Formula	Space group	System	Functional	Remark	Result
tetragonal (P42/nmc) Hf0.5Zr0.5O2 with Ti on 6.25% of the cation sites	-	clamped to the polar phase's (001) plane at -2% biaxial strain, in its own lowest orientation, one quasi-random Hf15Zr15Ti2O64 cell	LDA	not checked against measurements	shortest pseudocubic lattice parameter 4.876 angstrom; middle pseudocubic lattice parameter 5.054 angstrom; long-axis lattice parameter of the pseudocubic cell 5.082 angstrom
gas-phase reaction AlH2F → AlH2 + F	-	-	ωB97M(2)//PBE0-D3(BJ)	not checked against measurements	bond dissociation enthalpy, ΔH_298 658.9 kJ mol⁻¹
2H-tungsten diselenide	P6$_3$/mmc, #194	substitutional chlorine impurity at the selenium site, 2H polytype, at the measured lattice, charge +1, atom: Se with 3 W at 2.53 Å and 1 Cl at 3.24 Å, 3.2 Å from the defect	r²SCAN	-	Se Bader charge q (ground state) -0.52 e; change in Se Bader charge relative to the perfect crystal 0.02 e
bare Ru(0001)	-	reaction HCOOH → O2CH* + H* (by O-H scission), 1.01 nm² cell, gas at 10 Pa	transition-state theory on rev-vdW-DF2//r²SCAN+rVV10	this method missed its lab check on sticking probabilities; with estimated vibrations	E$_a$(from adsorbed state, 250 °C) in the Arrhenius rate law 0.17 eV; log10 of the rate constant from the adsorbed state in s⁻¹ at 250 °C 11.8; common logarithm of the rate coefficient for the reverse process (per second) at 250 °C 2.0; decadic logarithm of the reaction probability per incident molecule at 250 °C 0.0
amorphous In-Ga-Zn oxide (In:Ga:Zn = 4:1:1)	-	O atom (bonded to 2 In, 1 Ga and 1 Zn; 3.68 Å from the defect) at an O vacancy holding one H (charge -1; as H on metal; the missing O was bonded to 3 In and 1 Ga; nearest metals In at 1.6 Å, In at 1.7 Å, In at 2.5 Å, In at 3.3 Å and In at 3.4 Å)	HSE06 on r²SCAN geometries	such values missed their lab check; a learned potential made the glass; it may ionize in a larger cell; metals trap two of the electrons, and in HSE06 such forms are almost never as stable as charge +1	¹⁷O NMR quadrupolar coupling parameter C_Q 4.75 MHz
Rh(C2H4)2Cp adsorbed on Si-terminated MnP-type RhSi(011) (axes b < a < c)	-	-	detailed balance with unit sticking on optB88-vdW//rev-vdW-DF2	the same calculation in rev-vdW-DF2 missed its lab check on binding energies	log10 of the rate constant for desorption in s⁻¹ at 200 °C 7.4; log10 of the rate constant for desorption in s⁻¹ at 300 °C 9.2; log10 of the rate constant for desorption in s⁻¹ at 400 °C 10.4
diamond cubic Si	Fd-3m	interstitial W, charge +1, spin 1/2, about C3v symmetry, nucleus: Si with 4 Si at 2.35 to 2.36 Å, 4.53 Å from the atom with the most spin, mean of 3 alike	PBEsol on HSE06 geometries	sensitive to the k-mesh	Voronoi spin population of the atom 0.004 electrons
monoclinic ZrO2	P21/c	Al on Zr's site, charge +1, spin 1, about C1 symmetry, nucleus: O with 3 Zr at 2.03 to 2.21 Å, 2.73 Å from the atom with the most spin	HSE	a lower, rearranged state exists	integrated p spin density inside the atomic PAW sphere 0.045 electrons
BiPtSe	P2$_1$3, #198	r2SCAN structure	r²SCAN	-	ρλ at constant λ 21.3 ×10⁻¹⁶ Ω m²
gas-phase dissociation InMe2(OH2) → InMe(OH2) + CH3	-	-	PBE0-D3(BJ)//ωB97X-D3(BJ)	not checked against measurements	BDE(0 K) 1.16 eV
monoclinic HfO2	P21/c	Mg on Hf's site next to interstitial Cu, in its lowest form at each charge	DD-r²SCAN	not checked against measurements	relaxation volume (charge state -1, electron reservoir at the VBM) 6.1 Å^3; relaxation volume (charge state -1, electron reservoir at the CBM) 4.9 Å^3; dE_f/dε_∥ ((001) biaxial strain, tension positive, charge state -1, E$_F$ = E$_{VBM}$) -66 meV/%; linear coefficient of E$_f$(ε) for uniaxial stress in the [100] direction, ε > 0 in tension, charge state -1, ε$_F$ at the VBM -80 meV/%
F_O in amorphous In-Ga-Zn-O (In:Ga:Zn = 1:4:1)	-	at an O site originally bonded to Ga at 1.83 Å, Ga at 1.87 Å, Ga at 1.97 Å, Fermi level at the conduction band minimum, against ½F2 and ½O2	HISS	a learned potential made the glass; not checked against measurements; one site in one model; the ion has left its site, so it's more like an interstitial near a neutral vacancy	formation energy in charge state -1 0.62 eV